According to r2SCAN ΔSCF on r2SCAN+rVV10 geometries, a C atom (in C2H5; bonded to 3 H and C) of reacted GaEt3 (split into C4H10Ga (on O) and C2H5 (on Ga)) on clean a-InGaZnO4 slab (0.86 nm⁻² coverage) (remark: its lab check passed, but had no case like this; one small patch, and a learned potential made the glass; other products may be lower) has a binding energy Eb of the carbon 1s level with respect to the vacuum level of the surface without adsorbates (calibrated to one measured line) of 290.11 eV.